Simulation summary

| Formula | Space group | System | Theory | Remark | Result |
|---|---|---|---|---|---|
| 5-atom Mo nucleus on a W(110) substrate | - | lowest in energy among the heaped or upright isomers | r2SCAN+rVV10 | - | shortest Mo-Mo distance in the cluster 2.32 Å; distance to the nearest surface W atom 2.45 Å; net Bader charge of the cluster -0.06 e; cluster net spin magnetic moment from Hirshfeld analysis 0.0 μ_B; adhesion energy from a single-point free-cluster reference at the supported geometry (positive if bound) 17.88 eV |
| HfCl4 adsorbed on hydroxylated monoclinic HfO2(001), with 7.6 bridging OH per nm² | - | coverage 0.95 per nm², intact | r2SCAN+rVV10 | not checked against measurements; partly dissociated, with a bond stretched by over 18% | ΔE_ads (negative means binding) -2.85 eV |
| wurtzite GaN doped with 33.3% Lu on the cation sites | - | no applied stress, one SQS realization with cell contents Ga₃₂Lu₁₆N₄₈, uniformly poled (one domain) | hybrid DFT (HSE06) | not checked against measurements | piezoelectric constant e33 1.72 C m⁻²; piezoelectric constant e31 -0.56 C m⁻²; piezoelectric constant e15 -0.28 C m⁻²; piezoelectric stress constant e31,f of a clamped thin film -1.47 C m⁻² |
| amorphous Ga-Zn oxide (Ga:Zn = 1:5) | - | Zn atom (bonded to 4 O; 3.76 Å from the defect) at an O vacancy (charge +2; the missing O was bonded to 4 Zn; nearest metals Zn at 1.9 Å, Zn at 2.4 Å, Zn at 2.7 Å, Zn at 2.8 Å and Ga at 3.1 Å) | DFT (r2SCAN) | such values missed their lab check; a learned potential made the glass; includes a lasting rearrangement of the glass | ⁶⁷Zn C_Q 20.2 MHz; EFG tensor asymmetry 0.40 |
| hydroxylated wurtzite ZnO(0001) (5.6 bridging OH/nm²) | - | N atom (in C6H18N3Sn; bonded to 2 C and Sn) of the adsorbed product of the step O-H* + Sn(NMe2)4 → O-Sn(NMe2)3* + HNMe2, adsorption density 0.92 nm⁻² | HSE06 ΔSCF on r2SCAN+rVV10 geometries | its lab check passed, but had no case like this; the slab has an unscreened polarization field; the slab's own field lowers the top's lines by roughly 0.2 eV against the substrate's; the product may have lower forms | N 1s core-level binding energy (CLBE, from the surface's pre-adsorption vacuum level, aligned to one measured peak) 401.13 eV |
| clean Ru(0001) | - | HfCl4 adsorbed on a full inhibitor layer of trimethoxy(propyl)silane (bound by Si(nPr)(OMe)3 → SiC6H15O3* + ½ H2; 1.9 per nm²), less one molecule per cell,, surface cell area 1.57 nm², p = 10 Pa | transition-state theory on rev-vdW-DF2//r2SCAN+rVV10 | not checked against measurements; with estimated vibrations | log10 of the equilibrium fractional coverage by the intact molecule at 250 °C, ignoring reactions 0.0 |
| diamond cubic Si | Fd3̄m, cubic | Pd_Si center, lowest-energy structure taken separately for each charge | DD-r2SCAN | the spin is unsure | V_rel (q = 0) -2.0 Å^3; (dE_f/dε_∥)_min over orientations, (001) biaxial strain, tension positive, q = 0 -68 meV/%; maximum dE_f/dε over defect orientations for biaxial tensile strain in the (001) plane, charge state 0 177 meV/%; dE_f/dε for uniaxial stress ∥ [110] (ε > 0 in tension, q = 0, min. over orientations) -63 meV/%; strain derivative of the defect formation energy for uniaxial stress along [110] (tensile strain positive), charge state 0, maximum over defect orientations 83 meV/% |
| zinc blende Ge₀.₅Si₀.₅ | - | Feᵢ center, ordered configuration, charge state 0, spin S = 2/2 | DFT (PBEsol) | from a small supercell, whose images affect the defect strongly | isotropic on-site force constant of Fe 4.5 eV/Å² |